Computed values

Compound & Space group & System & Functional & Average lithium binding energy [eV] & Average voltage for complete lithium deintercalation [V] & Volume change upon lithium uptake relative to the lithium-free structure [%] & Energy above competing phases after complete Li removal [meV/atom] & Energy per unit mass of cathode active material vs. Li [Wh/kg] \\
\hline
Li22Co11O20F4 & C2 & element: Li & r2SCAN+U & 3.23 & 3.23 & 36.1 & 247 & 1593 \\
Li$_5$Fe$_4$SiO$_4$(PO$_4$)$_3$ & P1 & element: Li & r2SCAN+U & 3.46 & 3.46 & -14.5 & 107 & 730 \\